Calculated properties

Calculations on the reaction Al(CH3CH(CH2)CH3)2* + ZrCl4* → Al(CH3CH(CH2)CH3)2Cl* + ZrCl3* on Al-terminated D023-ZrAl3(110) with RPBE//rev-vdW-DF2 (remark: this method puts whole depositions too far uphill) yield a ΔEr (each adsorbed species calculated separately) of 0.59 eV.

With r2SCAN+rVV10//rev-vdW-DF2, we obtain for Ir(CH2CHCH2)2(a) → Ir(CH2CHCH2)(CH2CHCH)(a) + H(a) on the Ir(100) facet (remark: this method puts whole depositions too far uphill) a ΔEr (each adsorbed species calculated separately) of -0.50 eV.

With rev-vdW-DF2, we obtain for the surface reaction Al(CH3)3I* → Al(CH3)3* + I* over η2-CuAl(001) (Al/Cu termination, b < c < a setting) (remark: this method puts whole depositions too far uphill) a ΔEr (each adsorbed species calculated separately) of -0.44 eV.

Calculations on the reaction CH3NHCCH* → CH3NCCH* + H* on Al/Cu-terminated θ-CuAl2(101) with rev-vdW-DF2 (remark: not checked against measurements) yield a ΔEr (each adsorbed species calculated separately) of 0.17 eV.